Calculated properties

Within rev-vdW-DF2, parallel-stacked bilayer BN sliding from the Ab Bc to the Ab Ca configuration (at +1% biaxial strain, sites lettered from the bottom, anions in capitals) (remark: not checked against measurements; this method probably binds layers somewhat too strongly) is found to have an interlayer binding energy of 19.84 meV/Å², a sliding barrier of 4.36 meV per unit cell and a sliding barrier per area of 0.785 meV/Å².

Within PBEsol ΔSCF on r2SCAN+rVV10 geometries, a surface Ir atom (bonded to 9 Ir, and to C of the adsorbate; 1.2 Å below the adsorbate-free surface's top heavy atom) beside intact adsorbed HCHO on Ir(111) surface with a 1/4 ML (2×2) oxygen overlayer in fcc hollow sites (coverage 0.98 per nm²) (remark: at best metastable, as a reacted form is lower) is found to have a core-level Ir 4f7/2 binding energy (from the Fermi level, calibrated to one measured line) of 60.34 eV and a core-level Ir 4f7/2 binding-energy shift (relative to the substrate's own line) of -0.47 eV.

Within HSE06, a substitutional gold impurity at the lithium site (AuLi) in ferroelectric LN (#161) (remark: spin-orbit coupling matters here, and is left out; less sure for a partly filled d or f shell; the host's gap is unsure) is found to have a transition level above valence band (+4/+2) of 1.90 eV, a transition level below conduction band (+4/+2) of 3.23 eV, a transition level above valence band (+2/0) of 2.43 eV and a transition level below conduction band (+2/0) of 2.70 eV.

Within r²SCAN, the (210) zirconium monocarbide surface (#225) (15.8 Å slab, with a stepped cut in a cell of 4.71 × 10.54 Å, for the Zr atom 0.98 Å below the outermost atom) is found to have a Bader charge of 1.96 e and a shortest Zr-C distance of 2.215 Å.

the gas-phase dissociative electron attachment e⁻ + Sb(NMe2)3 → Sb(NMe2)2⁻ + NMe2 was studied in CCSD(T)//ωB97X-D3(BJ) (remark: not checked against measurements), where its thermochemical threshold energy at 0 K equals 1.28 eV.

the reaction TaH(NH2)Cp2* → TaHCp2(NH)* + H* on N-terminated ε-TaN(10-11) was studied in rev-vdW-DF2 (remark: this method missed its lab check; an adsorbate's ring lies on the surface, and has nearly left its metal), where its activation barrier from the adsorbed reactant equals 0.62 eV.

Within PBEsol, tetragonal P42/nmc Hf0.5Zr0.5O2 with Ga and P substituting 9.38% and 9.38% of the cations, respectively (stress-free, one quasi-random Hf13Zr13Ga3P3O64 cell) (remark: the same calculation in r2SCAN+rVV10 missed its lab check; the tetragonal cell is distorted, and is tetragonal only on average) is found to have an energy relative to the monoclinic phase of -11.7 meV per formula unit.

The hydrogen-hydrogen pair (H_i–H_i) in cubic yttria (#206) (charge +1, spin 1/2, about C1 symmetry, nucleus: H with 6 O at 2.33 to 2.59 Å and 4 Y at 2.40 to 2.46 Å, part of the defect and with the most spin) was studied in DD-PBE0 on HSE06 geometries (remark: this charge is never the stable one), where its isotropic ¹H hyperfine coupling a equals 1112 MHz, its axial ¹H hyperfine coupling b (A∥ = a + 2b) equals 0.77 MHz and its net spin on the atom (in its Voronoi cell) equals 0.610 electrons.

Within HSE06 on r2SCAN+rVV10 geometries, monoclinic HfO2 (P21/c) alloyed with Mg and Ta at 6.25% and 12.5% of the metal sites, respectively (stress-free, one quasi-random Hf26Ta4Mg2O64 cell) (remark: not checked against measurements) is found to have an energy relative to the polar Pca21 phase of -81.1 meV per formula unit.

Within ωB97M-V/SMD//B3LYP-D4, hydrolytic cleavage of the Si-O linkage of Si(CF3)(OH)2-OSiH3 by H3O⁺(aq) (cluster model, low-k film or silane monolayer) (3 further explicit waters, etchant at 1 mol/L, associative path) (remark: this method missed its lab check; probably too high, as the hydronium must stay beside the bond) is found to have an electronic energy of the reactant complex relative to the separated reactants of -42.0 kJ/mol, an electronic energy of the first transition state relative to the separated reactants (Si-O forms) of -19.6 kJ/mol, an electronic energy of the first intermediate relative to the separated reactants (adduct) of -26.0 kJ/mol, an electronic energy of the second transition state relative to the separated reactants (H transfer) of 5.8 kJ/mol, an electronic energy of the second intermediate relative to the separated reactants (adduct) of 1.0 kJ/mol and an electronic energy of the third transition state relative to the separated reactants (Si-O breaks and H transfer) of 15.9 kJ/mol.

Within HSE06, the nitrogen-sodium pair (N_O–Na_i) in alpha-quartz silicon dioxide (#154) (charge +1, spin 1/2, about C1 symmetry, nucleus: O with 2 Si at 1.60 to 1.62 Å, 2.68 Å from the atom with the most spin) is found to have an isotropic ¹⁷O hyperfine coupling a of -2.36 MHz, an axial ¹⁷O hyperfine coupling b (A∥ = a + 2b) of -7.02 MHz, a quadrupole coupling eQVzz/h of ¹⁷O of -5.07 MHz, a field-gradient asymmetry η of 0.33, a net spin on the atom (in its Voronoi cell) of 0.036 electrons and a net s spin on the atom (in its PAW sphere) of 0.001 electrons.

P diffusion along the Σ13 (31-40)[0001] symmetric tilt grain boundary in hcp Ru was studied in RPBE (remark: the same calculation in r2SCAN missed its lab check), where its migration barrier of the pair of substitutional P and a vacancy on Ru sites (along [0001]) equals 1.42 eV, its migration barrier of the pair of substitutional P and a vacancy on Ru sites (along [5-720]) equals 2.34 eV, its migration barrier of the P interstitial or interstitialcy (along [0001]) equals 1.44 eV and its migration barrier of the P interstitial or interstitialcy (along [5-720]) equals 1.83 eV.

a freestanding Hf0.5Zr0.5O2 membrane with (-111) faces and 6 cation layers, derived from the monoclinic P21/c polymorph (Hf and Zr in alternate planes, with 2 H2O taken up on each face, doped with 2 Y for Hf and 1 O vacancy per 44 Å² cell, dopants in the outermost cation layer at the face with the higher vacuum level before doping) was studied in one-shot HSE06 on r2SCAN+rVV10 orbitals and geometries (remark: the same calculation in r2SCAN+rVV10 missed its lab check), where its segregation energy from the film's middle (negative if favorable) equals -0.842 eV per Y.

the Si vacancy near the interface of a SiO2 layer on 4H-SiC(11-20) (3.8 Å into the 4H-SiC from interface 1, at a site bonded to 4 C) was studied in HSE06 (remark: one site in one model; this method missed its lab check), where its isotropic C-13 hyperfine coupling of the atom with the most spin (charge state -1) equals 45.3 MHz.

Within r²SCAN, Fe-doped Σ5 (210)[001] symmetric tilt grain boundary of bcc Mo (substituting on the most compressed Mo site, one solute atom per 0.89 nm²) (remark: this method missed its lab check) is found to have a segregation energy from a substitutional site in bulk Mo (negative if bound) of -0.39 eV.

Within r2SCAN ΔSCF on r2SCAN+rVV10 geometries, a Ti atom (in Br3Ti; bonded to 3 Br, and to 4 Si and 3 Co of the surface) of reacted TiBr4 (split into Br3Ti (on Co and Si) and Br (on Co and Si)) on bare CoSi2(111), ending in a Si-Co-Si trilayer (coverage 0.91 per nm²) (remark: its lab check passed, but had no case like this; its calibration, in a metal, may not carry over; other products may be lower; less sure for a transition metal in a compound) is found to have a core-level Ti 2p3/2 binding energy (from the Fermi level, calibrated to one measured line) of 454.71 eV.

The aluminum-lithium pair (AlZn–LiZn) in zinc(II) selenide (charge 0, Cs symmetry, local vibrational mode: the 6th highest of 6) was studied in r²SCAN, where its share of the mode's kinetic energy (on the defect's Al) equals 0.82, its share of the mode's kinetic energy (on a Se 2.42 Å from the defect's Al, the higher in share of 2 such) equals 0.07, its share of the mode's kinetic energy (on a Se 2.42 Å from the defect's Al, the lower in share of 2 such) equals 0.07 and its angle of the motion from a ⟨110⟩ direction (for the defect's Al) equals 0 degrees.

the gas-phase abstraction Cu(iPr-amd) + Cl → Cu(CH3CH(CH3)NC(CH2)NCH(CH3)CH3) + HCl (iPr-amd: N,N'-diisopropylacetamidinate) was studied in ωB97M-V//ωB97X-D3(BJ) (remark: this method missed its lab check on activation energies; a lower saddle may exist), where its activation enthalpy at 298 K (from separated reactants, doublet path) equals -13.6 kJ/mol.

the (101) copper dialuminide surface (#140) (C16 structure, 18.7 Å slab, relaxed in the 1×1 cell, cut between atomic planes 1.20 Å apart, with Al outermost on both sides, for the Al atom 1.80 Å below the outermost atom) was studied in r²SCAN, where its outward displacement from the bulk site equals -0.07 Å, its lateral displacement from the bulk site equals 0.07 Å, its Bader charge equals 1.08 e and its shortest Al-Cu distance equals 2.526 Å.

Within HSE06 ΔSCF on r2SCAN+rVV10 geometries, a surface Mg atom (bonded to 5 O, and to F of the adsorbate; 1.1 Å below the adsorbate-free surface's top heavy atom; Mg-O 2.01 to 2.12 Å, Mg-adsorbate F 1.98 Å; one of 2 alike) beside reacted WF6 (split into F5OW (with O from the slab, with no bond to the surface) and F (on Mg)) on hydroxyl-terminated MgO(111) with 13.1 bridging OH groups per square nanometer (coverage 1.09 per nm²) (remark: its lab check passed, but had no case like this; its calibration, in a metal, may not carry over; other products may be lower) is found to have a core-level Mg 2p3/2 binding energy (from the vacuum level of the adsorbate-free surface, calibrated to one measured line) of 51.63 eV.

A C atom (in C2H6In; bonded to 3 H and In; one of 2 alike) of the adsorbed product of the step O-H* + InMe3 → O-InMe2* + CH4 on AlN(10-10) with one OH on each surface Al atom and one H on each surface N atom (coverage 1.08 per nm²) was studied in HSE06 ΔSCF on r2SCAN+rVV10 geometries (remark: not checked against measurements; the surface is metastable, as it has a lower form; the product may have lower forms), where its core-level C 1s binding-energy shift (relative to C bonded to 3 H and In in gaseous InMe3) equals -0.78 eV.

Interstitial Ta in alpha-Al2O3 (R-3c) (charge +2, spin 1/2, about Ci symmetry, nucleus: O with 4 Al at 1.90 to 2.22 Å and 1 Ta at 2.08 Å, 2.08 Å from the atom with the most spin, mean of 2 alike) was studied in HSE06 (remark: this charge is never the stable one), where its isotropic ¹⁷O hyperfine coupling a equals -0.14 MHz, its axial ¹⁷O hyperfine coupling b (A∥ = a + 2b) equals -5.01 MHz, its quadrupole coupling eQVzz/h of ¹⁷O equals -1.71 MHz, its field-gradient asymmetry η equals 0.59, its net spin on the atom (in its Voronoi cell) equals 0.038 electrons and its net p spin on the atom (in its PAW sphere) equals 0.013 electrons.

initially bare tetragonal SrTiO3(001), SrO-ended, after replacing 9.9 O per nm² by 2 F each (1.21 nm² cell) was studied in r2SCAN+rVV10 (remark: a rebuilt layer, which a real surface needn't reach), where its mean Bader charge before the modification (lifted surface Sr bonded to 6 F of the added atoms) equals 1.61 e and its mean Bader charge after the modification (lifted surface Sr bonded to 6 F of the added atoms) equals 1.73 e.

Within r²SCAN, interstitial H in non-crystalline In-Mg oxide of metal ratio In:Mg = 5:1 (145-atom sample no. 4) (remark: a learned potential made the glass; the activation energy is too high, to judge by measurements on In-Ga-Zn oxides) is found to have a long-range migration barrier from the deepest site (charge +1) of 0.98 eV.